DFT results

α-cristobalite SiO2(101) with 4.9 single silanols per nm², band of the antisymmetric deformation of CH3 bonded to O (mixed with the antisymmetric deformation of CH3 bonded to C; 2 modes per cell) at the reacting site after the step O-H* + Hf(MeCp)2Me(OMe) → O-Hf(MeCp)2(OMe)* + CH4, 1.6 nm² cell; rev-vdW-DF2 (remark: not checked against measurements; the product may have lower forms); infrared intensity per cell for polarization perpendicular to the surface 2.7 km/mol
hydroxyl-terminated monoclinic HfO2(-111) with 2.3 terminal and 2.3 bridged OH per nm², band of the symmetric C-H stretch of CH3 bonded to N (2 modes per cell) at the reacting site after the step O-H* + SiMe2(NMe2)2 → O-SiMe2(NMe2)* + HNMe2, 1.3 nm² supercell; rev-vdW-DF2 (remark: not checked against measurements; the product may have lower forms); infrared intensity per cell for polarization perpendicular to the surface 43 km/mol